## AgPbBr$_{3}$ in Pm
PET-MAD-S 1.6 (machine-learned potential) results
atomic volume: 37.0 Å³/atom

## SiC (silicon carbide) in Imm2, under an applied pressure of 10 GPa
evGW0@r²SCAN results
calculated minimum direct band gap: 2.527 eV
lab value: SiC (3C, F-43m) at ambient pressure: smallest direct gap = 6.0 eV (298 K)

## BaTiAs$_{2}$ in P6$_{3}$/mmc, +3.6% biaxial strain parallel to (0001), zero out-of-plane strain
LDA (VWN) results
electronic DOS in a window of about ±0.2 eV centered on the Fermi energy: 0.362 states/eV per atom

## K2Cs2OIBr in I4mm, #107
r²SCAN+D3(BJ)-ATM results
remark: without LO-TO splitting
highest-frequency Γ mode without LO–TO splitting: 260 cm-1

## LaSn$_{2}$ in Fd$\bar{3}$m, in the LaIn$_{2}$ lattice
HSE06 hybrid DFT results
calculated electronic band gap: 0.00 eV

## FeSnSi in I4/mmm
DFT (PBEsol) results
FeSi$_{2}$–FeSn$_{2}$ mixing energy (P4/mmm endmembers as reference): 55.58 meV/atom
ν$_{VRH}$: 0.236
polycrystalline longitudinal elastic wave velocity v$_{l}$: 5.834 km/s
isotropic aggregate V$_{S}$: 3.430 km/s
Debye temperature (elastic): 456.9 K

## MgIn$_{2}$Se$_{4}$ (magnesium indium selenide) in I$\bar{4}$2m, under biaxial strain of +0.8% in the (110) plane
DFT (PBEsol) results
energy relative to the unstrained structure: 0.734 meV/atom
direction-averaged in-plane stress σ$_{ip}$ (positive for tension): 0.524 GPa

## GeZr2TiO8 in Cmm2
SCAN results
calculated electronic band gap: 2.67 eV

## Ag$_{3}$AsS$_{4}$ (silver thioarsenate) in I$\bar{4}$2m
HSE06 hybrid DFT results
calculated electronic band gap: 1.60 eV

## Rh$_{4}$Co in I4/m
DFT (PBEsol) results
atomic volume: 13.0 Å³/atom

## BiInO3 in Pnma
HSE06 hybrid DFT results
formation energy: -1.31 eV per atom

## Ge$_{3}$Si$_{2}$C in I$\bar{4}$m2
r2SCAN meta-GGA results
formation energy: 0.38 eV per atom

## WGaS4 in C2/m
r2SCAN meta-GGA results
formation energy: -0.59 eV per atom

## NbWSe$_{4}$ in P2/m
BEEF-vdW results
formation energy: -0.52 eV per atom

## AlBN$_{2}$ in R3m, under an applied pressure of 3 GPa
SCAN0 results
calculated minimum direct band gap: 6.520 eV

## ScPt$_{5}$Si in P4/mmm
DFT-LDA results
calculated electronic band gap: 0.00 eV

## InGeTe$_{2}$ in R$\bar{3}$m, under biaxial strain of +1.5% in the (0001) plane
rev-vdW-DF2 results
wavenumber of the lowest-lying optical phonon at the Brillouin zone centre (negative if imaginary): 37.90 cm-1

## LaCu$_{2}$B$_{2}$C in I4/mmm
HISS results
calculated electronic band gap: 0.00 eV

## Hf$_{2}$PbGeO$_{8}$ in Cmm2
DFT (PBEsol) results
harmonic mean of the directional hole effective masses: 1.913 m₀
polycrystalline shear modulus in the Voigt-Reuss-Hill approximation: 90.15 GPa
Hill-averaged Young's modulus: 234.7 GPa
ν$_{VRH}$: 0.302
polycrystalline longitudinal elastic wave velocity v$_{l}$: 6.020 km/s

## BaSrZnAs$_{2}$ in Cmc2$_{1}$
r2SCAN meta-GGA results
wavenumber of the lowest-lying optical phonon at the Brillouin zone centre (negative if imaginary): 60.16 cm-1

## Hg2SnTeSSe in P21, P = 2 GPa
DFT (PBEsol) results
ρ: 8.801 g/cc
⟨d$_{NN}$⟩: 2.702 Å
minimum distance from S to its nearest neighbors: 2.581 Å
maximum first-shell bond length around sulfur: 2.941 Å
volume change: -20.84 %

## LaTeF in P63/mmc
DFT (PBEsol) results
remark: without LO-TO splitting
highest-frequency Γ mode without LO–TO splitting: 263 cm-1

## Ni4TeS3 in Pm, +1.5% uniaxial strain along [100]
r²SCAN+rVV10 results
maximum first-shell bond length around tellurium: 2.590 Å
mean transverse strain ε$_{trans}$: -0.440 %

## Ca$_{4}$Mg$_{4}$SnGe$_{3}$ in I4mm
r2SCAN meta-GGA results
formation energy: -0.62 eV per atom